DFT results

Task: estimate the optB88-vdW//r2SCAN+rVV10 result for the reaction MoO2Cl2 → MoO2Cl* + Cl* at a full inhibitor layer of aniline (bound by aniline → C6H6N* + ½ H2; 1.9 per nm²) on clean (0001) facet of Ru (1.57 nm² cell) (remark: not checked against measurements).
Answer: reaction energy from the separated reactants to the adsorbed products -3.50 eV

Q: What does ωB97M-V//r2SCAN+rVV10 give for the reaction O-[C3H9Si]* + HfCp(OMe)3 → O-Hf(C5H5)(OMe)2* + [C3H9Si]OMe (HfCp(OMe)3 = (cyclopentadienyl)trimethoxohafnium) at a full inhibitor layer of (dimethylamino)trimethylsilane (bound by SiMe3(NMe2) + H* → SiC3H9* + C2H7N; 2.8 per nm²), less one molecule per cell, on amorphous SiO$_2$ with 4.1 OH/nm² (1.45 nm² cell) (remark: not checked against measurements; one patch of a glass that a learned potential made; the slab has a lower form)?
A: The reaction energy from the separated reactants to the adsorbed products is -0.33 eV.